We ran HISS+SOC on the (010) surface of La2NiAgZn (P21/m) (6.7 Å film) and found that its density of states within about 0.2 eV of the Fermi level is 0.600 states/eV per atom. We ran LDA on Hf₂Ge (I4/mcm) and found that its density of states within about 0.2 eV of the Fermi level is 0.419 states/eV per atom. We ran r2SCAN+SOC on a NbRh₂Al₃(110) slab (P4/mmm) (slab thickness = 4.2 Å) and found that its density of states within about 0.2 eV of the Fermi level is 0.407 states/eV per atom. When the (110) surface of rutile VO2 (P42/mnm) (12.8 Å film) is calculated with LDA, the density of states within about 0.2 eV of the Fermi level is 0.393 states/eV per atom, the spin polarisation near the Fermi level is 83.89 % and the largest spin moment on one atom is 1.340 μB. We ran r2SCAN on a (112̄0)-oriented slab of CoCuSn₄ (approx. thickness: 9 Å, orientation: {110} (parent cubic basis), substitution: Ag for outermost Sn) (remark: doubtful) and found that its density of states within about 0.2 eV of the Fermi level is 0.485 states/eV per atom, its spin polarisation near the Fermi level is -5.52 % and its largest spin moment on one atom is 1.924 μB. We ran LDA on a (001)-oriented slab of ZrGa₂Al₃ (thickness ≈ 12 Å, indices referred to the ordered cell) and found that its density of states within about 0.2 eV of the Fermi level is 0.351 states/eV per atom. When a CaSn₂Bi₂(101̄1) slab (R3̄m) (slab thickness = 11.6 Å) is calculated with HSE06, the density of states within about 0.2 eV of the Fermi level is 0.333 states/eV per atom. We ran rev-vdW-DF2 on a TaNb₂(001) slab (I4/mmm) (slab thickness = 9.8 Å) and found that its density of states within about 0.2 eV of the Fermi level is 1.107 states/eV per atom. We ran PBEsol on a Zr₄AsN₂S(112̄0) slab (P6̄m2) (slab thickness = 8.4 Å) and found that its density of states within about 0.2 eV of the Fermi level is 0.480 states/eV per atom. We ran r2SCAN+rVV10 on a Ti₂Ag₅(110) slab (I4/mmm) (slab thickness = 10.2 Å) and found that its density of states within about 0.2 eV of the Fermi level is 0.667 states/eV per atom. We ran PBEsol on the (100) surface of LaPdZnGa2 (I-4m2) (4.3 Å film) and found that its density of states within about 0.2 eV of the Fermi level is 0.762 states/eV per atom. We ran optB88-vdW on Sn3Si6C (Imm2) and found that its density of states within about 0.2 eV of the Fermi level is 0.124 states/eV per atom.